* N_O near the a-HfO₂/a-InGaZn₄O₇ interface, 0.7 Å into the amorphous HfO2 from interface 2, at a site bonded to 3 Hf, Fermi level at the VBM of amorphous InGaZn4O7, against N2 molecules and O2 molecules: r2SCAN (remark: one site in one model; includes a wider rearrangement of the stack; not converged with the cell's size; its depth differs with its charge; not checked against measurements) E^f (q = +5) -1.42 eV, E^f (q = +3) 1.39 eV